{"formula": "cobalt adatom on free-standing single-layer 1T-HfS2", "xc": "DFT-HSE06", "remark": "such sites, shapes and spins missed their lab check", "out-of-plane height of Co above the monolayer's outer atomic plane in the +1 charge state [Å]": 0.68, "Bader charge of the Co atom in charge state +1 [e]": 0.64, "Co–S bond length to the nearest neighbor (q = -1) [Å]": 2.20, "out-of-plane height of Co above the monolayer's outer atomic plane in the -1 charge state [Å]": 0.43, "Bader charge of the Co atom in charge state -1 [e]": 0.34}